Computed values

transition state of the gas-phase ligand exchange MoH2(EtCp)2 + Al(CH3)3 → MoH(EtCp)2(CH3) + AlH(CH3)2, singlet pathway
functional: ωB97X-D3(BJ)
forming Al–H bond length: 1.62 Å
Mayer bond order of the developing aluminum–hydrogen bond: 0.67